Computed values

Calculations on LaPt$_{3}$Au (Imm2, orthorhombic) with HSE06 (remark: doubtful: the cell and its end members may not have kept one structure) yield an energy of mixing from LaAu4 and LaPt4 in the I4/mmm structure of -8.619 meV/atom.